According to RPBE, Ru3Sb (space group Pm-3m) has a DOS within ~0.2 eV of E_F of 1.658 states/eV per atom.
At the GGA-PBE level, the (001) surface of orthorhombic platinum silicide (space group Pnma, #62) (6.0 Å thick layer) shows a DOS within ~0.2 eV of E_F of 0.530 states/eV per atom.